compound & space group & functional & result \\
\hline
KPd2Se3 & P-3m1 & r2SCAN+rVV10, without spin-orbit coupling, at 300 K & conduction-band density of states effective mass 2.51 m_0; hole DOS mass 4.66 m_0 \\
chalcopyrite cadmium silicon arsenide & - & r2SCAN+rVV10, without spin-orbit coupling, at 300 K & conduction-band density of states effective mass 0.08 m_0; hole DOS mass 0.31 m_0 \\
MgSeO4 & Imma & r2SCAN, without spin-orbit coupling, at 300 K & conduction-band density of states effective mass 0.48 m_0; hole DOS mass 11.31 m_0 \\
Ca2As2O7 & Imma & a calculation of effective masses (r2SCAN on HSE06's structure, without spin-orbit coupling) & conduction-band density of states effective mass 0.35 m_0; hole DOS mass 3.34 m_0; direction-averaged hole mass 2.01 m_0; minimum interband spacing to the next-higher band over near-edge electron states 3.27 eV; m*$_e$ along the lightest axis 0.31 m_0; largest principal value of the conduction-band effective mass tensor 0.38 m_0 \\
NaCd$_2$InS$_4$ & I-42m & DFT-r2SCAN & conduction-band density of states effective mass 0.22 m_0; hole DOS mass 1.05 m_0; minimum interband spacing to the next-higher band over near-edge electron states 1.96 eV; m*$_e$ along the lightest axis 0.22 m_0; largest principal value of the conduction-band effective mass tensor 0.23 m_0; absolute CBM offset between spin channels 0.00 eV \\
Mg2CdS3 & Cmc21 & DFT-r2SCAN & conduction-band density of states effective mass 0.27 m_0; hole DOS mass 2.64 m_0; minimum interband spacing to the next-higher band over near-edge electron states 1.18 eV; m*$_e$ along the lightest axis 0.27 m_0; largest principal value of the conduction-band effective mass tensor 0.29 m_0; absolute CBM offset between spin channels 0.00 eV \\
Tl$_2$NiGeO$_6$ & P2$_1$/c & r2SCAN+U & conduction-band density of states effective mass 0.19 m_0; hole DOS mass 3.70 m_0; minimum interband spacing to the next-higher band over near-edge electron states 2.31 eV; m*$_e$ along the lightest axis 0.20 m_0; largest principal value of the conduction-band effective mass tensor 0.20 m_0; absolute CBM offset between spin channels 0.00 eV \\
Cs$_2$Pd$_3$PtSe$_6$ & R-3m & r2SCAN+rVV10, without spin-orbit coupling, at 300 K & conduction-band density of states effective mass 1.96 m_0; hole DOS mass 11.65 m_0 \\